| Crystal | Symmetry | System | Functional | Remark | Result | experiment |
|---|---|---|---|---|---|---|
| Ag₂In | Immm | - | LDA | - | density of states within about 0.2 eV of the Fermi level 0.273 states/eV per atom | - |
| Ba4SeTe3 | Cmmm | - | revM11 | - | calculated smallest direct gap 6.714 eV | - |
| Be₂ZnSe₃ | Cc | +2.4% isotropic strain within the (001) plane | r²SCAN | - | longest distance from Be to its first shell of neighbours 2.314 Å; strain normal to the (001) plane -1.079 % | - |
| Sr₂HfO₄ | Pbam | -1.5% isotropic strain within the (001) plane | HSE06 | - | longest distance from O to its first shell of neighbours 2.165 Å; strain normal to the (001) plane 0.828 % | - |
| Ru3PdAl4 | Pmmm | - | GGA-PBEsol | - | density of states within about 0.2 eV of the Fermi level 0.525 states/eV per atom; shear modulus (Hill average) 112.2 GPa; Young's modulus (Hill average) 285.3 GPa; Poisson's ratio (Hill average) 0.272; longitudinal speed of sound in a polycrystal 6.660 km/s; transverse speed of sound in a polycrystal 3.729 km/s | - |
| La₃GaC | Pm3̄m | at the lattice parameters of Gd₃GaC | HSE06 | without LO-TO splitting | highest zone-center phonon 168 cm⁻¹ | - |
| HfZr3Zn2 | P4mm | - | PET-OMat-S (machine-learned potential) | - | shear modulus (Hill average) 39.40 GPa; Young's modulus (Hill average) 103.8 GPa; elastic constant C11 141.0 GPa; elastic constant C12 57.30 GPa; elastic constant C13 83.15 GPa; elastic constant C33 122.9 GPa | - |
| Ti4Cd3Hg | I4/mmm | - | LDA | - | magnetic moment 0.00 μB per atom | - |
| Pd₇Pb | I4/mmm | - | r²SCAN | - | calculated band gap 0.00 eV | - |
| HgZnO₂ | C222 | - | HISS | - | calculated smallest direct gap 0.990 eV | - |
| SrPdPt₂O₆ | Cmmm | +4.5% isotropic strain within the (100) plane | SevenNet-0 (machine-learned potential) | without LO-TO splitting | highest zone-center phonon 643 cm⁻¹ | - |
| InGaP₂ | Cmmm | - | HLE17 | - | calculated band gap 1.35 eV | Ga0.5In0.5P (alloy, F-43m): band gap 1.9 eV (298 K, direct, random alloy (disordered Ga/In)) |